DFT results

Sr2Cu7AgAs4 (Cc), two widely spaced dopants; SOGGA11; near-Fermi-level density of states (DOS, window half-width ≈ 0.4 eV): 0.237 states/eV per atom